Simulation summary

| crystal | case | method | remark | stable charge across the gap of amorphous In3GaZn2O8 [e] |
|---|---|---|---|---|
| Sn on In's site near the interface of amorphous HfO2 on amorphous In3GaZn2O8 | 4.0 Å into the amorphous In3GaZn2O8 from interface 2, at a site bonded to 5 O | TASK | one site in one model; shallow levels aren't counted | 1 |